Computed values

formula	system	method	remark	Fermi contact term of the ¹H hyperfine interaction [MHz]	¹H hyperfine interaction along the principal axis of weakest coupling [MHz]	intermediate-magnitude principal value of the ¹H hyperfine tensor [MHz]	principal value of A(¹H) with the largest magnitude [MHz]
InGaZnO4 in the amorphous phase	H atom (neighbours Zn at 1.73 Å (which has 4 O), Zn at 1.76 Å (4 O), In at 2.35 Å (5 O); nearest O at 2.26 and 2.33 Å) with the most spin in its sphere at interstitial H (charge 0; as H on metal; nearest metals Zn at 1.7 Å, Zn at 1.8 Å, In at 2.4 Å, Zn at 2.5 Å and In at 3.2 Å)	HSE06 on r²SCAN geometries	a learned potential made the glass; this form is never the stable one in HSE06	822	819	823	824